Calculated properties

Q: What does r2SCAN+rVV10 give for a gain peak (mostly the O-H stretch of OH bonded to Hf; the 3rd highest in wavenumber of 3 such) in the infrared difference spectrum (after less before, reacting groups only, field normal to the surface, 20 cm-1 line width) of the step O-Hf(C5H5)(OH)2* + H2O → O-Hf(OH)3* + CpH (earlier: HfCp(NMe2)3 binds at O-H and loses NMe2 as HNMe2, then H2O replaces the grafted group's NMe2 with OH, releasing HNMe2 (twice)) on OH-terminated α-cristobalite SiO2(101) with 4.9 single Si-OH groups per nm² (A_cell = 1.6 nm²) (remark: not checked against measurements; the product may have lower forms)?
A: The integrated absorption intensity A gained per cell, as for one IR line of equal height is 14 km/mol.